Crystal; Space group; Theory; Remark; Result
Ta5VCrGa; Pmm2; r2SCAN meta-GGA; doubtful; "Poisson's ratio (Hill average) 0.276; longitudinal speed of sound in a polycrystal 4.743 km/s; transverse speed of sound in a polycrystal 2.638 km/s; elastic Debye temperature 343.1 K"
V2ZrCrN4; Pmmm; HSE06 hybrid DFT; -; "Poisson's ratio (Hill average) 0.211; longitudinal speed of sound in a polycrystal 9.095 km/s; transverse speed of sound in a polycrystal 5.503 km/s; elastic Debye temperature 841.3 K"
MnTiF6; Fm-3m; DFT (PBEsol); -; "Poisson's ratio (Hill average) 0.337; longitudinal speed of sound in a polycrystal 6.414 km/s; transverse speed of sound in a polycrystal 3.184 km/s; elastic Debye temperature 427.4 K"
Sr2ZrTaO6; Fm-3m; r2SCAN meta-GGA; -; "Poisson's ratio (Hill average) 0.295; longitudinal speed of sound in a polycrystal 6.698 km/s; transverse speed of sound in a polycrystal 3.614 km/s; elastic Debye temperature 502.2 K"
CoCuPt2NiAl5; Amm2; r2SCAN meta-GGA; -; "Poisson's ratio (Hill average) 0.351; longitudinal speed of sound in a polycrystal 5.264 km/s; transverse speed of sound in a polycrystal 2.519 km/s; elastic Debye temperature 357.8 K"
FeCoNi2Pt4; I4/mmm; DFT (PBEsol); -; "Poisson's ratio (Hill average) 0.303; longitudinal speed of sound in a polycrystal 4.978 km/s; transverse speed of sound in a polycrystal 2.644 km/s; elastic Debye temperature 373.6 K"
Ta2Nb3Fe; Cm; r2SCAN meta-GGA; -; "Poisson's ratio (Hill average) 0.380; longitudinal speed of sound in a polycrystal 4.555 km/s; transverse speed of sound in a polycrystal 2.004 km/s; elastic Debye temperature 262.2 K"
RbCaH3; Pm-3m; DFT (PBEsol); -; "Poisson's ratio (Hill average) 0.192; longitudinal speed of sound in a polycrystal 4.689 km/s; transverse speed of sound in a polycrystal 2.894 km/s; elastic Debye temperature 363.6 K"
AgAu3GeSb3; Pm-3m; PET-OMat-S (machine-learned potential); -; Poisson's ratio (Hill average) 0.423
Ba2YSnO6; Fm-3m; HISS; -; Poisson's ratio (Hill average) 0.305
MnWIr6; P-6m2; r2SCAN meta-GGA; not the ground state; "Poisson's ratio (Hill average) 0.274; longitudinal speed of sound in a polycrystal 5.292 km/s; transverse speed of sound in a polycrystal 2.952 km/s; elastic Debye temperature 403.8 K"
Co3CuNi; Cm; r2SCAN meta-GGA; -; "Poisson's ratio (Hill average) 0.315; longitudinal speed of sound in a polycrystal 5.867 km/s; transverse speed of sound in a polycrystal 3.048 km/s; elastic Debye temperature 458.5 K"